First-principles data

Crystal	Symmetry	Functional	Remark	Density of states within about 0.4 eV of the Fermi level [states/eV per atom]
MoS4Ti	#187	DFT-LDA	doubtful	0.226